Simulation summary

1. SnCdPb2Te4 (No. 160), (11-20)-oriented surface, 6.7 Å slab: r2SCAN specific surface energy 0.36 J/m²
2. Co3Ti4 (No. 176), (0001)-oriented surface, 8.4 Å slab: r2SCAN specific surface energy 2.34 J/m²
3. Ti2N2S (No. 36), (010)-oriented surface, 8.9 Å slab: optPBE-vdW (remark: doubtful: it includes the strain energy of another functional's geometry) specific surface energy 1.30 J/m²
4. SnInSr2 (No. 11), (100)-oriented surface, 6.2 Å slab: r2SCAN specific surface energy 0.69 J/m²
5. Ti4C2SbP (P-6m2), (11-20) surface, 4.8 Å film: PET-MAD-S 1.6 (machine-learned potential) specific surface energy 2.29 J/m²
6. AlAgZr2 (No. 139), (100)-oriented surface, 6.4 Å slab: MACE-MPA-0 (machine-learned potential) specific surface energy 1.53 J/m²
7. Zn6Au3Ca2 (No. 189), (10-10)-oriented surface, 6.6 Å slab: r2SCAN specific surface energy 1.01 J/m²
8. CdRb2F4 (No. 139), (001)-oriented surface, 6.9 Å slab: r2SCAN+rVV10 specific surface energy 0.28 J/m²
9. Rb2RuI6 (Fm-3m), (111) surface, 19.1 Å film: r2SCAN specific surface energy 0.06 J/m²
10. RhLaSr2 (No. 160), (11-20)-oriented surface, 4.1 Å slab: PET-OMAD-S (machine-learned potential) (remark: doubtful: the cells may differ in a second way, such as a distortion that only some of them made, so their differences needn't come from the stated change) specific surface energy 0.33 J/m²
11. In3P2As (No. 5), (100)-oriented surface, 18.9 Å slab: PET-OMAD-S (machine-learned potential) specific surface energy 0.61 J/m²
12. Pd2YSb (No. 194), (11-20)-oriented surface, 11.3 Å slab: SevenNet-0 (machine-learned potential) specific surface energy 0.88 J/m²
13. PtSi2 (No. 58), (001)-oriented surface, 12.5 Å slab: TM (remark: doubtful: it includes the strain energy of another functional's geometry) specific surface energy 1.68 J/m²
14. ScYSb (No. 129), (100)-oriented surface, 10.7 Å slab: PBEsol specific surface energy 1.31 J/m²
15. Co5Ge3 (No. 193), (10-11)-oriented surface, 5.6 Å slab: r2SCAN specific surface energy 1.55 J/m²
16. Cu2SiSe3 (Cmc21), (100) surface, 5.7 Å film: vdW-DF3-opt1 (remark: doubtful: it includes the strain energy of another functional's geometry) specific surface energy 0.35 J/m²
17. YCo4Sn6 (I-42m), (001) surface, 9.3 Å film: r2SCAN+rVV10 (remark: doubtful: it includes the strain energy of another functional's geometry) specific surface energy 1.29 J/m²
18. Ti3WO8 (No. 71), (001)-oriented surface, 10.0 Å slab: r2SCAN specific surface energy 0.67 J/m²
19. NiCo2 (No. 141), (001)-oriented surface, 10.3 Å slab: r2SCAN+rVV10 (remark: doubtful: it includes the strain energy of another functional's geometry) specific surface energy 2.82 J/m²
20. MnSr2TeO6 (No. 87), (100)-oriented surface, 5.6 Å slab: SevenNet-0 (machine-learned potential) (remark: not the ground state) specific surface energy 0.84 J/m²
21. SnRhSr (No. 129), (100)-oriented surface, 6.7 Å slab: MS-PBEl (remark: doubtful: it includes the strain energy of another functional's geometry) specific surface energy 0.69 J/m²
22. AlWNbTi (No. 216), (110)-oriented surface, 9.0 Å slab: HSE06 (remark: doubtful: it includes the strain energy of another functional's geometry) specific surface energy 2.42 J/m²
23. ScPdSi (P-6m2), (11-20) surface, 4.2 Å film: r2SCAN+SOC specific surface energy 1.74 J/m²
24. HgCaO2 (No. 194), (11-20)-oriented surface, 8.9 Å slab: LDA (remark: doubtful: it includes the strain energy of another functional's geometry) specific surface energy 0.75 J/m²
25. NiPt3Co2 (No. 164), (0001)-oriented surface, 12.9 Å slab: PET-OMat-S (machine-learned potential) specific surface energy 1.20 J/m²
26. MnCaOS (No. 36), (100)-oriented surface, 9.4 Å slab: r2SCAN (remark: not the ground state) specific surface energy 0.91 J/m²
27. V3B4 (No. 71), (010)-oriented surface, 7.5 Å slab: HISS (remark: doubtful: it includes the strain energy of another functional's geometry) specific surface energy 4.60 J/m²
28. CaCoNiSi2 (I-4m2), (100) surface, 7.7 Å film: PET-OMat-S (machine-learned potential) specific surface energy 1.43 J/m²
29. Cu3Al4 (R3m), (11-20) surface, 6.8 Å film: PBEsol specific surface energy 1.28 J/m²
30. AlNi7 (No. 139), (100)-oriented surface, 5.2 Å slab: r2SCAN+rVV10 (remark: doubtful: it includes the strain energy of another functional's geometry) specific surface energy 2.82 J/m²
31. Al4Ta2Zr (No. 139), (101)-oriented surface, 4.2 Å slab: HSE06 (remark: doubtful: it includes the strain energy of another functional's geometry) specific surface energy 2.02 J/m²
32. WHfO4 (No. 65), (100)-oriented surface, 10.2 Å slab: r2SCAN specific surface energy 1.20 J/m²